Simulation summary

Crystal	Symmetry	System	Method	Remark	Result
RhSi	Pnma	free-standing 0.77 nm thick (010) film, 5 atomic layers	RPBE on rescaled r2SCAN geometries	not checked against measurements	energy per atom relative to the bulk crystal at 0 K 0.349 eV atom⁻¹; surface excess energy based on nominal area at 0 K 1.55 J m⁻²
ordered inverse spinel Zn2SnO4	P4_122, no. 91	As_i defect	G₀W₀@r2SCAN + r2SCAN relaxation energies	a lower state may be missing; the guest may have taken a host atom's site; an unsure finite-size correction; the host's gap may be too narrow; not converged with the cell's size; not checked against measurements	charge-state transition level (5+/3+) referenced to the VBM 1.59 eV
C1 Ta2	P-3m1, no. 164	vacancy-mediated gallium diffusion, substitutional on the Ta site, paired with V_Ta	r²SCAN	not checked against measurements; activation energies built on it missed their lab check	migration energy in the (001) plane 3.61 eV; upper bound on the migration barrier for three-dimensional diffusion 5.47 eV; maximum saddle-point energy of the dopant-moving jumps, with the lowest dopant–vacancy pair as zero 3.61 eV
orthorhombic antipolar HfO2 (space group No. 61, Pbca) containing yttrium on 12.5% of its cation sites and charge-balancing oxygen vacancies on 3.12% of its O sites	-	lattice-matched to the polar phase's (001) plane under 0% biaxial strain, own minimum-energy orientation, cation disorder from a single Hf28Y4O62 SQS	r2SCAN+rVV10	not checked against measurements	relative energy with respect to the ferroelectric Pca2_1 film -4.3 meV per formula unit
C1 Mo1	P-6m2, no. 187	Ta_Mo defect, rich limits from the elemental reference phases or the onset of spontaneous vacancy formation, neglecting secondary compound phases	PBEsol on r2SCAN geometries	not checked against measurements	solution energy of Ta under Mo-rich conditions, relative to bulk Ta -0.13 eV; solution energy of Ta under C-rich conditions, relative to bulk Ta -0.58 eV
bond scission in Ta(CH3OH)(CH3O)3N* to give Ta(CH3O)3N* and CH3OH* on the N-terminated ε-TaN(10-11) slab	-	-	rev-vdW-DF2	this method puts whole depositions too far uphill	surface reaction energy ΔE, each adsorbate in its own cell -0.72 eV
Q³ α-cristobalite SiO2(101) surface (4.9 SiOH nm⁻²)	-	band of the rock of CH3 bonded to C (mixed with the twist of CH2 bonded to C and Mo; the higher in wavenumber of 2 such; one mode per cell) at the reacting site after the step O-MoCl4* + BEt3 → O-MoEtCl3* + BEt2Cl (earlier: MoCl5 binds at O-H and loses Cl as HCl), simulation cell of 1.6 nm²	r2SCAN+rVV10	not checked against measurements; the product may have lower forms	surface-normal component of the infrared intensity per cell 0.0 km/mol
a shorted capacitor of wurtzite GaN (0001) between SrO-ended SrNbO3(001) electrodes	-	8 cation planes thick, cubic perovskite SrNbO3 strained to fit the film, abrupt single-domain model	PBEsol with a finer k-mesh on r2SCAN+rVV10 geometries	the same calculation in HSE06 missed its lab check; an electrode reconstructed; carriers spilled into the film in r2SCAN+rVV10, so barriers and fields reflect a pinned band edge, not the interface; in GaN, electron barriers came out too high and hole barriers too low	φBn at the interface where P points from the electrode into the film 1.91 eV; n-type Schottky barrier with polarisation pointing towards the interface -0.63 eV; φBp at the interface where P points from the electrode into the film -0.02 eV; depth of the valence-band maximum below the electrode Fermi level (P toward the interface) 2.53 eV
the gas-phase dissociative electron attachment e⁻ + Zr(OMe)4(SMe2) → Zr(OMe)4⁻ + Me2S	-	-	PBE0-D3(BJ)//ωB97X-D3(BJ)	not checked against measurements	thermochemical onset at 0 K 0.88 eV
Al(CH3)2Cl* dissociation to Al(CH3)2* and Cl* on the Al/Co-terminated CoAl(110) surface at a preadsorbed CH2CHCH2 coverage of 3.3 nm⁻²	-	A = 0.91 nm²	harmonic transition-state theory on rev-vdW-DF2	this method missed its lab check on clean surfaces' barriers; the barrier may be too high, as the path starts above the reactants' lowest state; the layer rearranges into a higher form than its reference, and a lower one may exist; no saddle, and the path may rise further; may be too fast, as any rise to the separated fragments isn't counted	log10 of the forward rate constant in s⁻¹ at 200 °C 7.0; log10 of the forward rate constant in s⁻¹ at 300 °C 7.9; log10 of the forward rate constant in s⁻¹ at 400 °C 8.5; log₁₀ of the reaction probability per gas-surface collision at 300 °C, without blocking by the layer 0.0
H interstitial near the amorphous SiO2/monolayer MoS2 interface	-	0.4 Å from interface 1 on the monolayer MoS2 side, q = +1: bonded to 1 O, q = -1: bonded to 1 S	HSE06+D3(BJ)	one site in one model	net spin moment of the cell at charge -1 0.00 μB; closest-neighbor bond length of the H atom, to S, charge state -1 1.389 Å; intrinsic atomic orbital (IAO) partial charge of H in charge state -1 0.03 e
amorphous multicomponent oxide with In, Ga and Zn cations in a mole ratio of 3:2:1	-	Ga atom (bonded to 4 O at 1.84 to 1.89 Å), quenched, defect-free, sample ID 5	r²SCAN	such values missed their lab check; a learned potential made the glass	C_Q(⁷¹Ga) 7.2 MHz; electric field gradient asymmetry parameter 0.65